| crystal | symmetry | functional | result |
|---|---|---|---|
| half-Heusler TaCoSn | - | r²SCAN+rVV10 | E_form -0.3 eV/atom |
| Au6IBr3 | Cmcm | r²SCAN | D_calc 8.87 g/cm³; signed distance to the hull of all other phases (positive above) 42 meV atom⁻¹; cohesive energy Ec 2.65 eV/atom |
| La4Mn | #164 | GGA-PBE | D_calc 6.15 g/cm³; signed distance to the hull of all other phases (positive above) 243 meV atom⁻¹; cohesive energy Ec 3.93 eV/atom; electronic density of states at the Fermi level N(EF) 1.58 per eV per atom |
| CoFeO(PO4) | #15 | r²SCAN+rVV10 | calculated energy band gap 0.8 eV |